Computed values

| Formula | Space group | System | Theory | Remark | Result |
|---|---|---|---|---|---|
| unmodified copper (100) | - | ordered monolayer of the phosphonic acid C11H23O3P (R-PO(OH)2 → RPO3H* + ½ H2, R = undec-10-enyl), molecular coverage 3.94 nm⁻², 1 per periodic cell | r2SCAN+rVV10 on rev-vdW-DF2 geometries | not checked against measurements | average reaction energy per adsorbate (uncoated surface and gas as reference, negative = favourable) -2.77 eV; Φ_bare 4.66 eV |
| polar orthorhombic (Pca21) HfO2 with Sr on 3.12% of the cation sites, compensating vacancies on 1.56% of the O sites and uncompensated vacancies on 3.12% of the O sites | - | stress-free, one quasi-random Hf31SrO61 cell, single domain, axis 1 the long one and 3 along the polarization as counted from fluorite | r2SCAN+rVV10 | not checked against measurements | elastic stiffness constant C44 91 GPa; elastic stiffness constant C55 87 GPa; elastic stiffness constant C66 123 GPa |
| InGaZnO4 (amorphous, quench rate = 270 K/ps) | - | In atom (neighbours O at 2.09, 2.13, 2.17, 2.32 and 2.44 Å; H at 1.79 Å; nearest metal Ga at 2.98 Å; 1.79 Å from the defect) at an O vacancy holding one H (charge 0; as H on metal; the missing O was bonded to 2 In and 1 Ga; nearest metals Ga at 1.9 Å, In at 2.3 Å, Zn at 2.7 Å, In at 2.7 Å and In at 3.6 Å) | r2SCAN | not checked against measurements; a learned potential made the glass; it may ionize in a larger cell; this method's Ga and In couplings were 30 to 70% too small in two measured radicals; the isotropic part lacks core polarization; this form is never the stable one in HSE06 | isotropic hyperfine interaction with the indium-115 nucleus 62.0 MHz; ¹¹⁵In hyperfine coupling tensor principal component (smallest in magnitude) 55.1 MHz; ¹¹⁵In A-tensor principal value (middle by absolute value) 56.6 MHz; ¹¹⁵In hyperfine coupling tensor principal component (largest in magnitude) 74.4 MHz |
| CH2CHCCH(ads) on Rh(100) | - | - | detailed balance with unit sticking on rev-vdW-DF2 | this method missed its lab check on binding energies | log10(k_d/s⁻¹) for desorption at 200 °C -24.9; log10(k_d/s⁻¹) for desorption at 300 °C -17.2; log10(k_d/s⁻¹) for desorption at 400 °C -11.9 |
| Al2Pt | Fm-3m | scandium diffusion by exchange with a vacancy, Al-site substitutional–vacancy pair, vacancy also on the Al site | PBEsol on r2SCAN geometries | not checked against measurements | binding energy of the solute–vacancy pair (positive values mean binding) 0.19 eV |
| amorphous In-Ga oxide (In:Ga = 1:1) | - | O atom (bonded to 1 In and 2 Ga; 3.12 Å from the defect) at an O vacancy (charge 0; the missing O was bonded to 2 In and 2 Ga; nearest metals In at 2.0 Å, Ga at 2.0 Å, Ga at 2.4 Å, In at 2.9 Å and In at 3.4 Å) | LAK on r2SCAN geometries | such values missed their lab check; a learned potential made the glass | ¹⁷O quadrupolar coupling constant C_Q 5.54 MHz |
| fourth transition state in the aqueous cleavage of the Si-O bond of SiF3-OAl(OH)3⁻ (a cluster model of a silicate of Al) by OH⁻ | - | 3 further explicit waters, etchant at 1 mol/L, associative path; at this point: Si-O forms | B3LYP-D4/C-PCM | continuum solvation is poor at so high a charge | Si(central)–O(leaving) bond length 1.753 Å; magnitude of the imaginary wavenumber 86 1/cm; length of the partially formed Si-O bond 2.751 Å; ∠(forming bond, bond to LG) 83 ° |
| amorphous HfO2 with 6.7 OH per nm² | - | etch step *Hf + *OH + HF(g) + NH3(g) → *Hf-F + H2O(g) + NH3(g) (HF turning OH into H2O, with NH3 as the proton's relay), 1.19 nm² cell | rev-vdW-DF2//r2SCAN+rVV10 | not checked against measurements; one patch of a glass that a learned potential made | joint adsorption energy of both molecules prior to reaction, with negative values for bound states -1.44 eV; E_rxn, isolated reactants to isolated products 0.29 eV; lowest reaction energy found among the sites, separated reactants to separated products -0.72 eV |